When IrCo₂ [No. 227] is calculated with MACE-MPA-0 (machine-learned potential), the lowest optical-branch frequency at the BZ center (negative for an imaginary mode) is 49.34 cm^-1.
When Cu₈Al [No. 12] is calculated with PET-OMat-S (machine-learned potential), the lowest optical-branch frequency at the BZ center (negative for an imaginary mode) is 139.8 cm^-1.
We ran PBEsol on Ag₂Hg₂TiS₄ [No. 121] and found that its lowest optical-branch frequency at the BZ center (negative for an imaginary mode) is -59.15 cm^-1.
When CH₆F₆N₃Bi [No. 166] is calculated with rVV10, the lowest optical-branch frequency at the BZ center (negative for an imaginary mode) is 36.95 cm^-1.
We ran SevenNet-l3i5 (machine-learned potential) on Pb3SeO6 [R-3] and found that its lowest optical-branch frequency at the BZ center (negative for an imaginary mode) is 66.37 cm^-1.
We ran MACE-MPA-0 (machine-learned potential) on Ni₃AuCu₂Sb₂ [No. 38] and found that its lowest optical-branch frequency at the BZ center (negative for an imaginary mode) is 58.05 cm^-1.
We ran PBEsol on K₂AgAuO₂ [No. 12] and found that its lowest optical-branch frequency at the BZ center (negative for an imaginary mode) is 57.64 cm^-1.
When PbZn2SnSe4 [Pmmm] is calculated with PET-OMat-S (machine-learned potential), the lowest optical-branch frequency at the BZ center (negative for an imaginary mode) is -89.48 cm^-1.
We ran r2SCAN on Pd₂AgSn [No. 123] (remark: doubtful: it relaxed to a cell whose proportions differ from the given one's by over 8%) and found that its lowest optical-branch frequency at the BZ center (negative for an imaginary mode) is 61.40 cm^-1.
We ran rigid-ion Morse (force field) on Mg₂Co₅O₇ [No. 44] and found that its lowest optical-branch frequency at the BZ center (negative for an imaginary mode) is 50.14 cm^-1.
We ran PBEsol on NbMoTi₆ [No. 123] and found that its lowest optical-branch frequency at the BZ center (negative for an imaginary mode) is -48.15 cm^-1.
We ran GFN1-xTB (tight binding) on RuCu7 [Fm-3m] and found that its lowest optical-branch frequency at the BZ center (negative for an imaginary mode) is 69.11 cm^-1.